Simulation summary

r²SCAN gives Ta3WC4 (No. 15) (remark: doubtful: it includes the strain energy of another functional's geometry) a formation enthalpy of -0.48 eV atom⁻¹.
PBE+U gives Mn3VO4F3 (No. 146) a formation enthalpy of -2.45 eV atom⁻¹.
PBE+U gives K3Ni2F9 (No. 194) a formation enthalpy of -2.46 eV atom⁻¹.
MACE-MPA-0 (machine-learned potential) gives TiAlN2 (No. 156) a formation enthalpy of -1.40 eV atom⁻¹.